First-principles data

r²SCAN gives the (0001) surface of HfNbC2 (R-3m) (ending in half a plane of Hf over C) a work function of 3.51 eV.